{"formula": "Ge3O8Ti", "sg": "#21", "xc": "DFT (LDA)", "formation energy referenced to the I41/amd phases of TiO2 and GeO2 [meV/atom]": 14.81}